{"compound": "Ge9Si", "space_group": "I-4m2", "method": "PET-OMAD-S (machine-learned potential)", "B_0 [GPa]": 67}